HSE06 predicts that OTi<sub>6</sub> in P-31m (-1% uniaxial strain along [11-20]) (remark: without LO-TO splitting) has a top zone-centre optical mode of 517 cm-1.

PBEsol predicts that MgGa2Ge in P4/mmm (remark: without LO-TO splitting) has a top zone-centre optical mode of 221 cm-1.

r2SCAN predicts that CoTi<sub>5</sub> in P4/mmm (remark: without LO-TO splitting) has a top zone-centre optical mode of 297 cm-1.

PBEsol gives Br<sub>2</sub>CsIn in R-3m (+1.5% biaxial strain in the (0001) plane) (remark: without LO-TO splitting) a top zone-centre optical mode of 86 cm-1.